Computed values

Crystal; Space group; Case; measured; Functional; Result
NdYO2(O2); No. 8; temperature: 300; -; r2SCAN; "LTC in the direction of easiest heat flow at room temperature from the phonon Boltzmann equation at the r2SCAN level 11.42 W/m-K; directionally averaged lattice thermal conductivity κ_l at room temperature for a monoisotopic composition (Peierls–Boltzmann equation, r2SCAN) 10.54 W/m-K; r2SCAN BTE 4ph share of heat-carrying phonon scattering at room temperature 4.6 %; mean free path above which phonons carry half of the heat at room temperature (Boltzmann transport, r²SCAN) 39.3 nm; BTE-calculated LTC along the a axis at room temperature using r2SCAN 11.16 W/m-K; phonon thermal conductivity along b at room temperature from r²SCAN Boltzmann transport calculations 11.30 W/m-K"
FeOs2GaAlSi3; P-1; -; -; HSE06; calculated minimum direct band gap 1.00 eV
PtSnS4; No. 13; -; -; TASK; calculated direct–fundamental bandgap difference (TASK) 0.02 eV
PtS; P42/mmc; -; optical gap 0.8 eV (tetragonal, B17, polycrystal); HSE06; calculated minimum direct band gap 1.76 eV